| crystal | symmetry | method | theoretical band gap [eV] |
|---|---|---|---|
| monoclinic HfTi<sub>2</sub>SnO<sub>7</sub> | Cm | HSE06 | 2.53 |
| POF3 | R3m | HSE06+D3 | 8.14 |
| orthorhombic Cu<sub>3</sub>Au<sub>3</sub>Nb<sub>2</sub>Se<sub>8</sub> | P222 | HSE06 | 1.74 |
| Ba3CeTe7 | Imm2 | HSE06 | 0.84 |